Rh7B3 in P63mc, r2SCAN structure | PBEsol + Boltzmann transport with a constant relaxation time (remark: the same calculation in r2SCAN missed its lab check on Hall coefficients for a constant mean free path) | ordinary weak-field Hall coefficient at 295 K (negative if electron-like) (field along a) -1.10 ×10⁻¹⁰ m³/C | ordinary weak-field Hall coefficient at 295 K (negative if electron-like) (field along c) 3.35 ×10⁻¹⁰ m³/C | ordinary weak-field Hall coefficient at 295 K (negative if electron-like) (averaged over directions) 0.380 ×10⁻¹⁰ m³/C
ZrO₂ in the amorphous state, reaction Zr-O + H2 → Zr-H + H-O of one molecule with one Zr-O bond, single reaction site picked for a low TS: breaking bond 2.01 Å, first shell of attacked Zr 7 O, first shell of leaving O 2 Zr, angle at leaving atom 150° | r²SCAN on r²SCAN+rVV10 geometries (remark: barely checked against measurements; a learned potential made the glass; other bonds change too; probably about 0.2 eV too low, to judge by coupled cluster on molecules; the search is unsure in glasses with a metal; the attacked bond doesn't fully break) | transition-state energy (relative to the free gas and the empty glass) 1.01 eV | activation barrier (from the molecule's lowest state beside the bond) 0.61 eV